Simulation summary

- orthorhombic SrZrO3 (Pnma), rubidium-on-strontium substitution (Rb_Sr), 1 out of 8: GAM (remark: doubtful: it includes the strain energy of another functional's geometry) substitution energy E_sub 4.28 eV
- ordered In1.5Al0.5NP (Cm): DFT-PBEsol (remark: doubtful: it relaxed to a cell whose proportions differ from the given one's by over 8%) volume 18.5 A^3/atom
- BaMnZnF6 (P312), neutral interstitial xenon (Xe_i), supercell of 27 atoms: TASK total spin magnetic moment of the cell 15 Bohr magnetons, largest atomic spin magnetic moment 4.679 Bohr magnetons
- ZrTi4Ir (C2/m), (100) surface plane, film 16.1 angstroms in thickness: hybrid DFT (HSE06) calculated VBM–CBM gap 0.00 eV
- La4AgIn (P4/mmm), (110) surface, 11.1 Å film: DFT (LDA) mean density of states in a window of roughly ±0.2 eV centred on EF 1.371 states/eV per atom
- MnAg8Cu2 (C2/m): DFT-PBEsol volume 15.5 A^3/atom
- ordered In0.5Al0.5As0.5Sb0.5 (P3m1), (11-20) surface plane, film 4.3 angstroms in thickness: WC conduction band minimum below the vacuum level 3.55 eV
- PtSSe (R-3m), 2D slab, 2-layer: r2SCAN+rVV10 conduction band minimum below the vacuum level 5.05 eV
- Ta3IrRh2 (P4/mmm), (101) surface, 11.0 Å film: HISS mean density of states in a window of roughly ±0.2 eV centred on EF 0.480 states/eV per atom
- Sc12ZrIn3 (P4/mmm), tin-on-indium substitution (Sn_In) (site 2 of 2), 1 out of 6: DFT (LDA) (remark: doubtful: it includes the strain energy of another functional's geometry) substitution energy E_sub -0.56 eV
- CsVS2O8 (P-3), neutral cesium self-interstitial (Cs_i), supercell of 36 atoms: DFT-PBEsol largest displacement of a host atom 0.365 Å
- Y3Ru3Ga8 (C2/m): r2SCAN+rVV10 mean density of states in a window of roughly ±0.4 eV centred on EF 0.488 states/eV per atom
- Sc4PdGa3 (Pmm2), neutral palladium monovacancy (V_Pd), supercell of 32 atoms: r2SCAN+SOC mean density of states in a window of roughly ±0.4 eV centred on EF 0.757 states/eV per atom
- ScSeS (C2/m), neutral scandium monovacancy (V_Sc), supercell of 36 atoms: hybrid DFT (HSE06) (remark: doubtful: a missing or small moment may come from starting with too little spin, or none) calculated E_gap (HOMO-LUMO) 0.000 eV
- RbSbO2 (C2/c), (001) surface plane, film 9.3 angstroms in thickness: HSE12s+SOC calculated VBM–CBM gap 3.34 eV
- TeS2 (C2): r2SCAN+D3(BJ) volume 27.2 A^3/atom
- Ta2MoSi2C5 (P3m1), gallium-on-silicon substitution (Ga_Si) (site 1 of 2), 1 out of 8: PET-OMAD-S (machine-learned potential) substitution energy E_sub 0.91 eV
- CaMgGa3 (I-4m2), (100) surface plane, film 8.5 angstroms in thickness: DFT (LDA) (remark: doubtful) mean density of states in a window of roughly ±0.2 eV centred on EF 0.423 states/eV per atom
- V2ZnN (P63/mmc), neutral vanadium monovacancy (v_V), supercell size: 32 atoms, reference: pure elements: WC (remark: doubtful: it includes the strain energy of another functional's geometry) E_form 2.49 eV
- Cd8O2SeS5 (Pm): BEEF-vdW E_mix (ref. Cd4OS3 and Cd4OSe3, both Pmn21) 0.586 meV/atom
- ordered Cd0.4Hg0.2Zn0.4S (Cm), neutral zinc monovacancy (V_Zn) (site 1 of 2), supercell of 30 atoms: HISS calculated widest band gap in the vicinity of the Fermi level 1.952 eV, calculated E_gap (HOMO-LUMO) 0.000 eV, largest atomic spin magnetic moment 0.428 Bohr magnetons
- ordered TaW0.5Mo0.5P2 (P-6m2), neutral interstitial hydrogen (H_i), supercell size: 32 atoms, reference: pure elements: DFT (r2SCAN) E_form 0.17 eV
- Ag2SbF8 (C2/m): BEEF-vdW mean density of states in a window of roughly ±0.4 eV centred on EF 0.241 states/eV per atom
- CoPt2Ni (Pmm2), (110) surface plane, film 4.3 angstroms in thickness: r2SCAN+rVV10 net magnetic moment μ 1.01 μB/atom